With r²SCAN, we obtain for Mg2Pt3CuSi4 (space group P-4m2, No. 115) a plasma energy ħω_p of 5.55 eV, an rms electron group velocity at EF of 6.66 ×10⁵ m/s, a ρλ of 11.2 ×10⁻¹⁶ Ω m², a lowest plasma frequency ωp of 5.32 eV, a plasma frequency along the direction where it is highest of 5.66 eV and a ρλ along the most favorable axis of 10.4 ×10⁻¹⁶ Ω m².
With r²SCAN, we obtain for Ba5P (space group P4/mmm, No. 123) a plasma energy ħω_p of 1.18 eV, an rms electron group velocity at EF of 2.43 ×10⁵ m/s, a ρλ of 96.5 ×10⁻¹⁶ Ω m², a lowest plasma frequency ωp of 0.12 eV, a plasma frequency along the direction where it is highest of 1.44 eV and a ρλ along the most favorable axis of 64.7 ×10⁻¹⁶ Ω m².
Calculations on ZrNiGe2 (space group P4/nmm, No. 129) with r²SCAN yield a plasma energy ħω_p of 3.86 eV, an rms electron group velocity at EF of 4.11 ×10⁵ m/s, a ρλ of 15.0 ×10⁻¹⁶ Ω m², a lowest plasma frequency ωp of 3.49 eV, a plasma frequency along the direction where it is highest of 4.04 eV and a ρλ along the most favorable axis of 13.6 ×10⁻¹⁶ Ω m².
Calculations on MgTiPdIn (space group P4mm, No. 99) with r²SCAN yield a plasma energy ħω_p of 4.38 eV, an rms electron group velocity at EF of 4.82 ×10⁵ m/s, a ρλ of 13.6 ×10⁻¹⁶ Ω m², a lowest plasma frequency ωp of 3.97 eV, a plasma frequency along the direction where it is highest of 4.58 eV and a ρλ along the most favorable axis of 12.1 ×10⁻¹⁶ Ω m².
With r²SCAN, we obtain for Sc5NiPd4 (space group P4/mmm, No. 123) a plasma energy ħω_p of 6.13 eV, an rms electron group velocity at EF of 6.39 ×10⁵ m/s, a ρλ of 8.67 ×10⁻¹⁶ Ω m², a lowest plasma frequency ωp of 5.91 eV, a plasma frequency along the direction where it is highest of 6.23 eV and a ρλ along the most favorable axis of 8.31 ×10⁻¹⁶ Ω m².
With r²SCAN, we obtain for Ca2Ni2Sn (space group C2/c, No. 15) a plasma energy ħω_p of 3.03 eV, an rms electron group velocity at EF of 3.12 ×10⁵ m/s, a ρλ of 18.9 ×10⁻¹⁶ Ω m², a lowest plasma frequency ωp of 2.30 eV, a plasma frequency along the direction where it is highest of 4.07 eV and a ρλ along the most favorable axis of 11.9 ×10⁻¹⁶ Ω m².
Calculations on Sr2CaGa2 (space group R-3m) with r²SCAN yield a plasma energy ħω_p of 2.40 eV, an rms electron group velocity at EF of 3.81 ×10⁵ m/s, a ρλ of 33.9 ×10⁻¹⁶ Ω m², a lowest plasma frequency ωp of 1.95 eV, a plasma frequency along the direction where it is highest of 3.11 eV and a ρλ along the most favorable axis of 20.9 ×10⁻¹⁶ Ω m².
With r²SCAN, we obtain for Gd3NiGa5 (space group P-62m, No. 189) a plasma energy ħω_p of 2.51 eV, an rms electron group velocity at EF of 4.33 ×10⁵ m/s, a ρλ of 35.5 ×10⁻¹⁶ Ω m², a lowest plasma frequency ωp of 2.39 eV, a plasma frequency along the direction where it is highest of 2.56 eV and a ρλ along the most favorable axis of 35.2 ×10⁻¹⁶ Ω m².
With r²SCAN, we obtain for Sc12NbC7 (space group R-3, No. 148) a plasma energy ħω_p of 1.61 eV, an rms electron group velocity at EF of 1.78 ×10⁵ m/s, a ρλ of 37.8 ×10⁻¹⁶ Ω m², a lowest plasma frequency ωp of 1.53 eV, a plasma frequency along the direction where it is highest of 1.65 eV and a ρλ along the most favorable axis of 36.6 ×10⁻¹⁶ Ω m².
With r²SCAN, we obtain for Cu8Zn2Al (space group Immm, No. 71) a plasma energy ħω_p of 7.61 eV, an rms electron group velocity at EF of 9.46 ×10⁵ m/s, a ρλ of 8.40 ×10⁻¹⁶ Ω m², a lowest plasma frequency ωp of 7.22 eV, a plasma frequency along the direction where it is highest of 7.81 eV and a ρλ along the most favorable axis of 7.97 ×10⁻¹⁶ Ω m².
With r²SCAN, we obtain for NiPd14Pt (space group Amm2, No. 38) a plasma energy ħω_p of 4.54 eV, an rms electron group velocity at EF of 3.17 ×10⁵ m/s, a ρλ of 10.1 ×10⁻¹⁶ Ω m², a lowest plasma frequency ωp of 3.85 eV, a plasma frequency along the direction where it is highest of 4.94 eV and a ρλ along the most favorable axis of 8.96 ×10⁻¹⁶ Ω m².
With r²SCAN, we obtain for Y3CuIn3Ge2 (space group P-62m) a plasma energy ħω_p of 3.39 eV, an rms electron group velocity at EF of 4.92 ×10⁵ m/s, a ρλ of 21.9 ×10⁻¹⁶ Ω m², a lowest plasma frequency ωp of 3.29 eV, a plasma frequency along the direction where it is highest of 3.43 eV and a ρλ along the most favorable axis of 21.0 ×10⁻¹⁶ Ω m².
With r²SCAN, we obtain for Mg6Cu2In (space group Immm, No. 71) a plasma energy ħω_p of 4.77 eV, an rms electron group velocity at EF of 7.60 ×10⁵ m/s, a ρλ of 17.5 ×10⁻¹⁶ Ω m², a lowest plasma frequency ωp of 4.57 eV, a plasma frequency along the direction where it is highest of 4.97 eV and a ρλ along the most favorable axis of 15.9 ×10⁻¹⁶ Ω m².
With r²SCAN, we obtain for ScMnPdPt (space group Pmmm, No. 47) a plasma energy ħω_p of 4.32 eV, an rms electron group velocity at EF of 4.87 ×10⁵ m/s, a ρλ of 14.1 ×10⁻¹⁶ Ω m², a lowest plasma frequency ωp of 3.27 eV, a plasma frequency along the direction where it is highest of 5.68 eV and a ρλ along the most favorable axis of 9.30 ×10⁻¹⁶ Ω m².
Calculations on YPd6As4 (space group P-6m2, No. 187) with r²SCAN yield a plasma energy ħω_p of 3.10 eV, an rms electron group velocity at EF of 4.05 ×10⁵ m/s, a ρλ of 23.2 ×10⁻¹⁶ Ω m², a lowest plasma frequency ωp of 2.49 eV, a plasma frequency along the direction where it is highest of 4.06 eV and a ρλ along the most favorable axis of 14.6 ×10⁻¹⁶ Ω m².
With r2SCAN+rVV10, we obtain for Zr2BiSb (space group P63/mmc, No. 194) a plasma energy ħω_p of 2.32 eV, an rms electron group velocity at EF of 3.75 ×10⁵ m/s, a ρλ of 36.6 ×10⁻¹⁶ Ω m², a lowest plasma frequency ωp of 1.91 eV, a plasma frequency along the direction where it is highest of 2.50 eV and a ρλ along the most favorable axis of 32.4 ×10⁻¹⁶ Ω m².
Calculations on Pd4In (space group C2/m, No. 12) with r²SCAN yield a plasma energy ħω_p of 4.69 eV, an rms electron group velocity at EF of 6.34 ×10⁵ m/s, a ρλ of 15.2 ×10⁻¹⁶ Ω m², a lowest plasma frequency ωp of 4.07 eV, a plasma frequency along the direction where it is highest of 5.39 eV and a ρλ along the most favorable axis of 11.7 ×10⁻¹⁶ Ω m².
Calculations on SrMgPd2Ga (space group I-4m2, No. 119) with r²SCAN yield a plasma energy ħω_p of 5.28 eV, an rms electron group velocity at EF of 7.31 ×10⁵ m/s, a ρλ of 13.9 ×10⁻¹⁶ Ω m², a lowest plasma frequency ωp of 4.53 eV, a plasma frequency along the direction where it is highest of 5.62 eV and a ρλ along the most favorable axis of 12.1 ×10⁻¹⁶ Ω m².
With r²SCAN, we obtain for Nd5Ir2 (space group C2/c, No. 15) a plasma energy ħω_p of 2.05 eV, an rms electron group velocity at EF of 2.23 ×10⁵ m/s, a ρλ of 27.8 ×10⁻¹⁶ Ω m², a lowest plasma frequency ωp of 1.98 eV, a plasma frequency along the direction where it is highest of 2.12 eV and a ρλ along the most favorable axis of 26.6 ×10⁻¹⁶ Ω m².
Calculations on BaGaBi2 (space group P4/mmm, No. 123) with r2SCAN+rVV10 yield a plasma energy ħω_p of 5.55 eV, an rms electron group velocity at EF of 9.65 ×10⁵ m/s, a ρλ of 16.5 ×10⁻¹⁶ Ω m², a lowest plasma frequency ωp of 3.16 eV, a plasma frequency along the direction where it is highest of 6.42 eV and a ρλ along the most favorable axis of 12.9 ×10⁻¹⁶ Ω m².
Calculations on Ba4Mg6F19 (space group I23) with r²SCAN yield a plasma energy ħω_p of 1.56 eV, an rms electron group velocity at EF of 3.53 ×10⁵ m/s and a ρλ of 72.6 ×10⁻¹⁶ Ω m².
Calculations on Y3Pt5 (space group Cmcm, No. 63) with r²SCAN yield a plasma energy ħω_p of 3.40 eV, an rms electron group velocity at EF of 5.07 ×10⁵ m/s, a ρλ of 22.9 ×10⁻¹⁶ Ω m², a lowest plasma frequency ωp of 3.30 eV, a plasma frequency along the direction where it is highest of 3.50 eV and a ρλ along the most favorable axis of 22.0 ×10⁻¹⁶ Ω m².
With r²SCAN, we obtain for Ba3Sn8Bi (space group P3m1, No. 156) a plasma energy ħω_p of 2.02 eV, an rms electron group velocity at EF of 2.74 ×10⁵ m/s and a ρλ of 35.5 ×10⁻¹⁶ Ω m².
Calculations on Zr6Zn23As (space group Fm-3m, No. 225) with r²SCAN yield a plasma energy ħω_p of 2.30 eV, an rms electron group velocity at EF of 2.74 ×10⁵ m/s and a ρλ of 27.1 ×10⁻¹⁶ Ω m².
Calculations on Th3P4-type U3As4 with r²SCAN yield a plasma energy ħω_p of 1.00 eV, an rms electron group velocity at EF of 1.46 ×10⁵ m/s, a ρλ of 74.8 ×10⁻¹⁶ Ω m² and a spin polarization of the current of 100 %.
With r²SCAN, we obtain for Mn3Co4Sb (space group I4/mmm) a plasma energy ħω_p of 3.01 eV, an rms electron group velocity at EF of 3.27 ×10⁵ m/s, a ρλ of 20.7 ×10⁻¹⁶ Ω m², a lowest plasma frequency ωp of 2.81 eV, a plasma frequency along the direction where it is highest of 3.38 eV and a ρλ along the most favorable axis of 19.0 ×10⁻¹⁶ Ω m².
With r²SCAN, we obtain for PtAlSi (space group F-43m, No. 216) a plasma energy ħω_p of 7.32 eV, an rms electron group velocity at EF of 10.5 ×10⁵ m/s and a ρλ of 10.1 ×10⁻¹⁶ Ω m².
Calculations on Au13Zn3 (space group P4mm, No. 99) with r²SCAN yield a plasma energy ħω_p of 6.38 eV, an rms electron group velocity at EF of 10.3 ×10⁵ m/s, a ρλ of 13.0 ×10⁻¹⁶ Ω m², a lowest plasma frequency ωp of 5.59 eV, a plasma frequency along the direction where it is highest of 6.75 eV and a ρλ along the most favorable axis of 11.7 ×10⁻¹⁶ Ω m².
Calculations on ScPd2In2 (space group R-3m, No. 166) with r²SCAN yield a plasma energy ħω_p of 4.38 eV, an rms electron group velocity at EF of 6.56 ×10⁵ m/s, a ρλ of 17.7 ×10⁻¹⁶ Ω m², a lowest plasma frequency ωp of 3.78 eV, a plasma frequency along the direction where it is highest of 4.65 eV and a ρλ along the most favorable axis of 15.8 ×10⁻¹⁶ Ω m².
With r²SCAN, we obtain for La2Pd5Sn (space group I4mm, No. 107) a plasma energy ħω_p of 1.77 eV, an rms electron group velocity at EF of 4.77 ×10⁵ m/s, a ρλ of 83.0 ×10⁻¹⁶ Ω m², a lowest plasma frequency ωp of 1.61 eV, a plasma frequency along the direction where it is highest of 2.05 eV and a ρλ along the most favorable axis of 55.8 ×10⁻¹⁶ Ω m².
With r²SCAN, we obtain for Sc7Sn3C2 (space group Cmmm, No. 65) a plasma energy ħω_p of 2.19 eV, an rms electron group velocity at EF of 2.93 ×10⁵ m/s, a ρλ of 31.0 ×10⁻¹⁶ Ω m², a lowest plasma frequency ωp of 2.14 eV, a plasma frequency along the direction where it is highest of 2.24 eV and a ρλ along the most favorable axis of 29.8 ×10⁻¹⁶ Ω m².
Calculations on HgZnF6 (space group P-1, No. 2) with r²SCAN yield a plasma energy ħω_p of 0.86 eV, an rms electron group velocity at EF of 1.54 ×10⁵ m/s, a ρλ of 108 ×10⁻¹⁶ Ω m², a lowest plasma frequency ωp of 0.71 eV, a plasma frequency along the direction where it is highest of 1.00 eV and a ρλ along the most favorable axis of 81.9 ×10⁻¹⁶ Ω m².